DFT results

triclinic C₄N₈NaSr₂Y (P1̄, triclinic)
functional: DFT (r2SCAN)
shear modulus: 24 GPa
Young's modulus: 62 GPa

orthorhombic O₄₇SSn₁₆Ti₈ (Amm2, orthorhombic)
functional: hybrid DFT (HSE06)
magnetic moment per atom: 0.0 μB/atom